DFT results

According to r2SCAN meta-GGA, In2AlPAs2 in Pm (+2% [001] uniaxial strain) has a hole conductivity effective mass (directional harmonic mean) of 0.149 m_e, an E_strain of 3.640 meV/atom and a uniaxial normal stress (compression negative) of 2.297 GPa.

At the DFT (PBEsol) level, ZnCd3TeSe3 in R3m shows a hole conductivity effective mass (directional harmonic mean) of 0.150 m_e, an arithmetic mean of the Voigt and Reuss shear moduli of 16.95 GPa, a modulus of elasticity (Hill average) of 45.84 GPa, an elastic stiffness constant C11 of 78.07 GPa and an elastic stiffness constant C12 of 39.14 GPa.

According to r2SCAN meta-GGA, Be2Cd3SSe4 in I-4m2 (+3% biaxial strain in the (001) plane, other dimensions held) has a hole conductivity effective mass (directional harmonic mean) of 0.359 m_e, an E_strain of 15.06 meV/atom and a mean in-plane normal stress in the tension-positive convention of 3.470 GPa.

According to OFR2, Ca2ZrO4 in I4/mmm has a hole conductivity effective mass (directional harmonic mean) of 1.412 m_e.

At the r2SCAN meta-GGA level, Ba2SrTi3O9 in Cm (+4.5% shear, axes [001] and [100]) (remark: doubtful) shows a hole conductivity effective mass (directional harmonic mean) of 1.362 m_e.

At the HSE06+D3 level, BiOF in R-3m (+3% shear, axes [1-100] and [0001]) (remark: doubtful) shows a hole conductivity effective mass (directional harmonic mean) of 1.633 m_e.

According to rVV10, CS2 in Pbcn (at 1.5 GPa) has a hole conductivity effective mass (directional harmonic mean) of 0.824 m_e.

According to r2SCAN+rVV10, ScGe2BiTe5 in P3m1 (-3% biaxial strain in the (0001) plane, other dimensions held) has a hole conductivity effective mass (directional harmonic mean) of 0.120 m_e, an E_strain of 19.51 meV/atom and a mean in-plane normal stress in the tension-positive convention of -3.659 GPa.

At the BEEF-vdW level, Rb2SiH5F in I4mm shows a hole conductivity effective mass (directional harmonic mean) of 1.915 m_e.

At the PBEsol+D3(BJ) level, NS3F in Pc (remark: doubtful) shows a hole conductivity effective mass (directional harmonic mean) of 3.205 m_e.

According to MS2, Ca2HgO2Br2 in C2/m has a hole conductivity effective mass (directional harmonic mean) of 1.165 m_e.

At the DFT-LDA level, KNCO in R3m shows a hole conductivity effective mass (directional harmonic mean) of 2.240 m_e.

At the r2SCAN+D3(BJ) level, orthorhombic CHN in Imm2 (remark: doubtful) shows a hole conductivity effective mass (directional harmonic mean) of 2.817 m_e.

According to TASK, Ac2SeTeF2 in P-3m1 has a hole conductivity effective mass (directional harmonic mean) of 0.608 m_e.

According to rev-vdW-DF2, N in C2/c (at 6 GPa) has a hole conductivity effective mass (directional harmonic mean) of 2.991 m_e.

At the TASK level, Ag2HgZrS2Te2 in C2 shows a hole conductivity effective mass (directional harmonic mean) of 0.855 m_e.